Computed values

According to r2SCAN, a Ga atom (bonded to 4 O; 2.77 Å from the defect) at interstitial H (charge +1; as a hydroxyl; nearest metals Ga at 2.4 Å, Zn at 2.5 Å, Zn at 2.6 Å, Ga at 2.8 Å and Ga at 3.1 Å) in amorphous GaZnO_x (Ga/Zn = 2/1) (remark: such values missed their lab check; a learned potential made the glass) has a nuclear quadrupole coupling constant C_Q of ⁷¹Ga of 18.2 MHz and an EFG asymmetry parameter η of 0.84. According to r2SCAN, a Ga atom (bonded to 4 O and 1 H; to 4 O without the defect; 1.89 Å from the defect) at interstitial H (charge -1; as H on metal; nearest metals Ga at 1.5 Å, Ga at 1.9 Å, Ga at 2.8 Å, In at 3.0 Å and Ga at 3.1 Å) in amorphous InGaO_x (In/Ga = 1/2) (remark: such values missed their lab check; a learned potential made the glass; usually not the lowest form at this charge) has a nuclear quadrupole coupling constant C_Q of ⁷¹Ga of 19.0 MHz and an EFG asymmetry parameter η of 0.12. At the HSE06 on r2SCAN geometries level, a Ga atom (bonded to 4 O; 2.46 Å from the defect) at interstitial H (charge +1; as a hydroxyl; nearest metals Ga at 2.4 Å, Ga at 2.5 Å, In at 2.6 Å, Ga at 2.7 Å and In at 3.0 Å) in amorphous In-Ga-Zn oxide (In:Ga:Zn = 1:2:1) (remark: such values missed their lab check; a learned potential made the glass) shows a nuclear quadrupole coupling constant C_Q of ⁷¹Ga of 16.1 MHz. According to r2SCAN, a Ga atom (with a share of the trapped electrons; neighbours O at 1.87, 1.93 and 1.93 Å; nearest metal Zn at 2.58 Å; 1.62 Å from the defect) at an O vacancy (charge 0; the missing O was bonded to 1 Ga and 2 Zn; nearest metals Zn at 1.6 Å, Ga at 1.6 Å, Zn at 2.1 Å, Zn at 3.3 Å and Ga at 3.3 Å) in a-InGaZnO (In:Ga:Zn = 1:1:2) (remark: such values missed their lab check; a learned potential made the glass; includes a lasting rearrangement of the glass) has a nuclear quadrupole coupling constant C_Q of ⁷¹Ga of -20.3 MHz and an EFG asymmetry parameter η of 0.22. According to r2SCAN with semicore states, a Ga atom (bonded to 4 O at 1.84 to 1.87 Å) in a-InGaZnO (In:Ga:Zn = 3:2:1) (defect-free, melt-quenched sample 5) (remark: such values missed their lab check; a learned potential made the glass) has a nuclear quadrupole coupling constant C_Q of ⁷¹Ga of -17.4 MHz. At the LAK on r2SCAN geometries level, a Ga atom (bonded to 4 O; 3.80 Å from the defect) at an O vacancy holding one H (charge -1; as H on metal; the missing O was bonded to 2 Ga and 1 Zn; nearest metals Ga at 1.4 Å, Ga at 1.8 Å, Zn at 2.8 Å, Ga at 3.2 Å and Ga at 3.3 Å) in amorphous GaZnO_x (Ga/Zn = 5/1) (remark: such values missed their lab check; a learned potential made the glass; metals trap two of the electrons) shows a nuclear quadrupole coupling constant C_Q of ⁷¹Ga of 19.3 MHz. According to HSE06 on r2SCAN geometries, a Ga atom (bonded to 5 O; 3.91 Å from the defect) (the lower in coupling of 2 such) at an O vacancy holding two H (charge +2; as one H on metal and a hydroxyl; the missing O was bonded to 1 In and 2 Ga; nearest metals Ga at 1.9 Å, In at 2.1 Å, Ga at 2.5 Å, In at 3.1 Å and Ga at 3.5 Å) in a-InGaZnO (In:Ga:Zn = 2:3:1) (remark: such values missed their lab check; a learned potential made the glass) has a nuclear quadrupole coupling constant C_Q of ⁷¹Ga of -14.3 MHz. According to r2SCAN with semicore states, a Ga atom (bonded to 4 O at 1.84 to 1.86 Å) in amorphous GaZnO_x (Ga/Zn = 1/2) (defect-free, melt-quenched sample 4) (remark: such values missed their lab check; a learned potential made the glass) has a nuclear quadrupole coupling constant C_Q of ⁷¹Ga of 11.3 MHz.